Compound; Symmetry; Theory; Bulk modulus [GPa]
Sc3Ni4Ge2Si2; #71; r²SCAN; 145
HfMnAs; #62; r²SCAN; 134
La5RhIn2; #55; r²SCAN+rVV10; 46
Sc7Ir2Te2; #44; r²SCAN; 85
Mn2FeSi; F-43m; r²SCAN; 136
PbFeO(BO3); #62; r²SCAN+U; 72
Sc3RhC4; C2/m; r²SCAN; 190
Sm3Hg8; R-3m; r²SCAN+rVV10; 75
Fe13Si2; #2; r²SCAN; 171
Mg2CdZnSe4; #82; r²SCAN; 53
Ag2CdZn3Ga2S8; #1; r²SCAN; 70
CaPtO3; Cmcm; r²SCAN; 170
Ca2AlCrO5; #46; r²SCAN+U; 149
IrGe; Pnma; r²SCAN+rVV10; 194
CsP3O8; #2; r²SCAN+rVV10; 22
La2Ru2Si2C; C2/m; PBEsol; 102
GdScO3; #185; r²SCAN; 158
CuHg2BSe4; #121; r²SCAN+rVV10; 69
Dy3CrO6; #148; r²SCAN+U; 166
Hg3CrO6; #2; r²SCAN+rVV10; 52
Ru3GaGe2; #123; r²SCAN; 231
Zr4Se; #13; r²SCAN; 95
Sr2GeS4; #11; r²SCAN; 36
GdIrIn; #189; r²SCAN; 117